Computed values

Crystal; Symmetry; Case; Functional; Remark; Smallest-magnitude principal value of the ²⁵Mg hyperfine tensor [MHz]; ²⁵Mg HFC principal component Aii (middle in magnitude) [MHz]; ²⁵Mg principal hyperfine coupling constant of largest magnitude [MHz]
MgO; Fm-3m, No. 225; substitutional Pb on the Mg site, charge +1, spin 1/2, about Oh symmetry, nucleus: Mg with 6 O at 2.06 to 2.16 Å, 3.06 Å from the atom with the most spin, mean of 12 alike; HSE06 hybrid DFT; the isotropic part lacks core polarization; 0.48; 0.63; 0.71